[r2SCAN+rVV10] adsorbed Ru monomer on compressively strained Ir(111) (3%, biaxial): d_min(adatom–Ir) at the saddle point of the lowest-energy hopping path = 2.42 Å, adatom z coordinate at the saddle point of the easiest hop, with the clean surface's topmost atom at z = 0 = 2.02 Å, Bader charge at the transition state of the lowest-barrier hop = 0.38 e, adatom local spin magnetic moment, magnitude, by Hirshfeld analysis at the saddle of the minimum-barrier hop = 2.47 μ_B